First-principles data

+0.7%-strained Ru(1 ML)/Rh(111) surface with adsorbed oxygen; HSE06 (VASP, free layers: 2, layers: 4); energy of adsorption of additional oxygen from 1/2 up to 1 monolayer coverage: -1.93 eV
Σ5(210) boundary in copper modeled in a 2-fold cell with an interstitial carbon impurity at site 2; r²SCAN (VASP, on a learned potential's structure, cutoff ev: 450, mesh ang: 32); average segregation energy per defect: -0.93 eV; grain boundary energy: 0.49 J m⁻²
the reaction of HF with F3Si-OSiF3; MP2 (PySCF, basis: jun-cc-pV(Q+d)Z); ΔE_rxn: -0.150 eV
Ga for Si in plane 3 (site 1, with 3 Ge and 1 Si as neighbours) at a contact of amorphous Ti0.50(Si,Ge)0.50 on Si0.5Ge0.5, wide sample 7; HSE06+SOC; bulk-to-site segregation energy: -0.35 eV; ΔSBH for electrons: 0.246 eV
B-on-Si defect in atomic layer 5 (site 2, next to 4 Si atoms) of the Si/amorphous Ti0.50Si0.50 junction, sample 5; r²SCAN (VASP, unrelaxed, k points: 4); bulk-to-site segregation energy: -0.53 eV; ΔSBH for electrons: 0.848 eV
the insertion of GaH into H3Si-OCH3; CCSD(T) at the basis limit; E(TS) − E(separated reactants) for insertion: 49.60 kJ mol⁻¹; net energy change from reactants to products: -54.90 kJ mol⁻¹
surface oxygen on a monolayer Ru film on Pt(111) after 30 × 10⁻⁶ Torr·s of O2 at 200 K; kinetic Monte Carlo on r²SCAN (VASP); θO: 0.57 ML
a Σ3(112) grain boundary in Mo; DFT-r2SCAN; grain boundary energy: 0.68 J m⁻²; grain boundary excess volume: 0.0680 Å; area-specific resistance: 0.586 fΩ m²